First-principles data

According to PBE0-D3(BJ)/SMD//B3LYP-D4, the Si–H bond-breaking reaction of Si(SiH₃)(OH)₂–H, a cluster model for Si, with F⁻(aq) (3 further explicit waters, etchant at 1 mol/L, associative path) (remark: this method missed its lab check) has a free energy of the pre-reaction complex with respect to the isolated reactants at 25 °C of 8.5 kJ/mol, a relative Gibbs energy of TS1 (Si-F formation, 25 °C, separated reactants taken as zero) of 37.7 kJ/mol, a Gibbs free energy at 25 °C of adduct intermediate Int1 referenced to the infinitely separated reactants of 30.1 kJ/mol, a ΔG(isolated reactants → transition state 2) for cleavage of the Si–H bond at 25 °C of 59.1 kJ/mol, a G(INT2) − G(separated reactants) at 25 °C (bond broken, new group on the center) of 55.5 kJ/mol and a G_rel of the 3rd TS (H transfer, T = 25 °C, zero at separated reactants) of 65.5 kJ/mol. According to r2SCAN-D4/SMD//B3LYP-D4, the aqueous cleavage of the P-O bond of PO(OH)2-OSi(OH)3 (a cluster model of phosphosilicate glass) by water (3 further explicit waters, in pure water, associative path) (remark: this method missed its lab check) has a free energy of the pre-reaction complex with respect to the isolated reactants at 25 °C of -35.5 kJ/mol, a Gibbs energy of activation for TS1 measured from the separated reactants (P-O formation and H transfer, 25 °C) of 97.8 kJ/mol, a Gibbs free energy at 25 °C of adduct intermediate Int1 referenced to the infinitely separated reactants of 95.5 kJ/mol, a Gibbs free energy of the second intermediate (adduct) relative to the separated reactants at 25 °C of 70.3 kJ/mol, a TS3 free energy vs. free reactants (H transfer with P-O bond rupture, 25 °C) of 93.5 kJ/mol and a G_rel of the product complex (25 °C, reference: infinitely separated reactants) of -16.4 kJ/mol. At the PBE0-D3(BJ)//ωB97X-D3(BJ) level, the gas-phase ion-pair formation e⁻ + HfCl(OEt) → HfCl⁺ + OEt⁻ + e⁻ (remark: not checked against measurements; the spin-orbit correction may lower a closed shell slightly too much) shows a thermodynamic energy threshold E_thr at 0 K of 10.61 eV. According to GGA-PBEsol, Si solute at the Σ9(221)[11̄0] STGB in fcc Rh (one solute atom per 0.87 nm²) (remark: the same calculation in r2SCAN missed its lab check) has a ΔE_seg for the most stable segregation site, bulk Rh substitutional reference (negative = attractive) of -0.56 eV. According to HSE06, the carbon-boron pair (C_Si–B_Si) in β-Si₃N₄ (in its lowest form at each charge) (remark: its two charges lie on unlike sites or axes; not checked against measurements) has an ε(0/+1) − E_v of 0.59 eV, a linear pressure coefficient of ε(+1/0) − E_VBM of -8 meV/GPa and a d(E_C − E_T)/dp, +1/0 level of 21 meV/GPa. At the r2SCAN+rVV10 level, the reaction [C6H6N]* + Ru(tmm)(CO)3 → [C6H6N]Ru(tmm)(CO)2* + CO (Ru(tmm)(CO)3 = tricarbonyl(trimethylenemethane)ruthenium) at a full inhibitor layer of aniline (bound by aniline + OH* → C6H6N* + H2O; 4.2 per nm²), less one molecule per cell, on amorphous HfO₂ surface bearing 6.7 OH groups per nm² (1.19 nm² cell) (remark: not checked against measurements; from a constrained structure, not a true saddle; one patch of a glass that a learned potential made) shows an apparent barrier (transition state vs. separated reactants) of 1.95 eV and a transition-state energy relative to the adsorbed state of 2.52 eV. According to r2SCAN+rVV10//rev-vdW-DF2, NH₃* → NH₂* + H* on Ir(111) precovered with 5.8 NH/nm² (1.03 nm² cell) (remark: not checked against measurements) has a reaction energy for separately adsorbed reactants and products of 0.26 eV. At the LAK on r2SCAN geometries level, an O atom (bonded to 1 In and 2 Ga; 3.96 Å from the defect) at interstitial H (charge -1; as H on metal; nearest metals Zn at 1.6 Å, In at 2.1 Å, Zn at 2.8 Å, In at 3.0 Å and Ga at 3.3 Å) in amorphous InGaZnO₄ (remark: such values missed their lab check; a learned potential made the glass; usually not the lowest form at this charge) shows a nuclear quadrupole coupling constant C_Q of ¹⁷O of -3.60 MHz.